{"formula": "Li2AgAl", "sg": "F-43m", "xc": "r²SCAN", "density of states within about 0.2 eV of the Fermi energy [states/eV per atom]": 0.307, "mean Fermi speed [10⁵ m/s]": 10.49}
{"formula": "ZrNbF6", "sg": "Fm-3m", "case": "+1% biaxial strain in the (111) plane", "xc": "TPSS", "density of states within about 0.2 eV of the Fermi energy [states/eV per atom]": 1.089}
{"formula": "IrNb", "sg": "No. 51", "case": "with the lattice vectors of WIr", "xc": "r²SCAN", "density of states within about 0.2 eV of the Fermi energy [states/eV per atom]": 0.854}
{"formula": "VNb2CN2", "sg": "Immm", "xc": "LDA", "remark": "doubtful", "density of states within about 0.2 eV of the Fermi energy [states/eV per atom]": 0.553}
{"formula": "CV2", "sg": "No. 164", "xc": "r²SCAN", "density of states within about 0.2 eV of the Fermi energy [states/eV per atom]": 0.402, "mean Fermi speed [10⁵ m/s]": 2.334}
{"formula": "In3N2Sb", "sg": "No. 119", "xc": "LDA (VWN)", "density of states within about 0.2 eV of the Fermi energy [states/eV per atom]": 0.302}
{"formula": "InS", "sg": "No. 225", "xc": "SCAN", "density of states within about 0.2 eV of the Fermi energy [states/eV per atom]": 0.462, "mean Fermi speed [10⁵ m/s]": 8.095}
{"formula": "Pt2TiZn", "sg": "No. 225", "case": "with the lattice vectors of LiTiPt2", "xc": "PBE", "density of states within about 0.2 eV of the Fermi energy [states/eV per atom]": 0.678, "mean Fermi speed [10⁵ m/s]": 4.535}
{"formula": "Mn2ZnAl", "sg": "P4/mmm", "case": "+1.6% uniaxial strain along [001], other dimensions held", "xc": "PBEsol", "density of states within about 0.2 eV of the Fermi energy [states/eV per atom]": 0.693, "mean Fermi speed [10⁵ m/s]": 3.718, "spin polarization near E_F [%]": -46.50, "highest spin magnetic moment among all atomic sites [μ_B]": 2.488, "strain energy [meV atom⁻¹]": 1.500, "uniaxial stress (tension positive) [GPa]": 2.843}
{"formula": "ZrN", "sg": "P63/mmc", "case": "-1% uniaxial strain along [1-100]", "xc": "r²SCAN", "density of states within about 0.2 eV of the Fermi energy [states/eV per atom]": 0.266, "strain energy [meV atom⁻¹]": 1.783, "uniaxial stress (tension positive) [GPa]": -4.508}
{"formula": "MoW5", "sg": "Cmmm", "case": "at 3 GPa", "xc": "PBEsol", "density of states within about 0.2 eV of the Fermi energy [states/eV per atom]": 0.494}
{"formula": "BiCu6Ga", "sg": "No. 187", "case": "+0.5% (0001) biaxial strain", "xc": "RPBE", "density of states within about 0.2 eV of the Fermi energy [states/eV per atom]": 0.306}